DFT results

## TiTeSe [P3m1]
r²SCAN+rVV10 results
E_exf: 21.6 meV/Å^2

## monoclinic ZnGa10Al2As2Se13 [Cm]
r²SCAN+rVV10 results
E_exf: 19.5 meV/Å^2

## rhombohedral TaS2 [R3m]
rev-vdW-DF2 results
E_exf: 26.4 meV/Å^2

## Sn2TaSe2 [P63/mmc]
rev-vdW-DF2 results
E_exf: 57.5 meV/Å^2